rev-vdW-DF2 run on CrPS4 (space group C2/m) finished: electron band mass = 1.07 m0
PBE+D3(BJ) run on ZrHf2Se6 (space group #148), isolated sheet, 1L finished: cleavage energy E_cl = 0.43 J m-2
PBE+D3(BJ) run on ZrSSe (space group R3m), sheet, 1 layer (remark: doubtful) finished: electron affinity (EA) = 5.68 eV
PBE+D4 run on GaCs3Cl6 (space group #225) finished: calculated E_gap = 3.81 eV
PBE+D3(BJ) run on NbWS2Se2 (space group P3m1), Cl substituting for Se (next to 3 Nb), 12.5% Cl finished: lattice parameter a = 3.273 Å, c = 12.39 Å, mean dopant-site bond length (CN = 3) = 2.539 Å, ΔV_atom/V_atom = -0.461 %
DFT-PBE run on CaSrC2O6 (space group #26), neutral O monovacancy (site 1 of 4), 40-atom host supercell, chemical potentials taken from the elemental phases finished: E_form = 4.70 eV
DFT-PBE run on Zn2SSe (space group #115), In atom occupying a Zn lattice site (next to 4 S), 1/16 substitution finished: substitution energy E_sub = 1.54 eV
WC run on MgO, (10-10) film, about 12 Å thick, with Zn for the outermost Mg finished: ionisation energy = 5.79 eV
DFT-PBE run on cinnabar HgTe (space group P3121) finished: ΔE_f = -0.10 eV atom⁻¹; vs observed: HgTe (F-43m): formation enthalpy = -7.6 kcal/mol (298 K)
TPSS run on Al2BiLaO6 (space group #123) finished: reciprocal of the direction-averaged inverse hole effective mass = 1.148 m0
DFT-PBE run on Pd3Li (space group Pm-3m), (111) surface, 9.0 Å film finished: avg. NN distance r_NN = 2.715 Å, height difference between the highest and lowest nuclei in the film = 6.756 Å, minimum nearest-neighbour distance = 2.703 Å
MACE-MPA-0 (machine-learned potential) run on TiW3Si2C6 (space group #157) finished: K_0 = 161 GPa
WC run on PbK2P3 (space group #166) finished: calculated E_gap = 0.00 eV
DFT-PBE run on TiHfSi4 (space group #13), (0 0 1) facet, 4.2-Å-thick slab (remark: doubtful: it includes the strain energy of another functional's geometry) finished: E_surf = 1.87 J m-2
WC run on fluorite CdF2 (space group #225), (1 1 1) facet, 6.2-Å-thick slab (remark: doubtful: it includes the strain energy of another functional's geometry) finished: E_surf = 0.56 J m-2
DFT-PBE run on GaP (space group #166), neutral Ga on the P site, 28-atom supercell, Ga-rich conditions finished: E_form = 1.15 eV